Calculated properties

| Compound | Space group | Theory | Result | measured |
|---|---|---|---|---|
| Li$_2$Ac$_3$Rh$_7$ | Cm | r2SCAN | computed band gap 0.00 eV | - |
| Ag deposited on Ag(100) at 345 K at a rate of 100 ML/s | - | PBE hop and exchange barriers with kinetic Monte Carlo | atoms swapped into the seed 0.0 % | - |
| magnesium metagermanate ilmenite | - | r2SCAN | density 4.96 g/cm³; energy above competing phases 9 meV/atom; cohesive energy 5.16 eV/atom | density 4.97 g/cm³ (ilmenite) |
| ScHfSb | Cmcm | r²SCAN+rVV10 | density 8.10 g/cm³; energy above competing phases 6 meV/atom; cohesive energy 5.34 eV/atom; states at Fermi level 0.56 per eV per atom | - |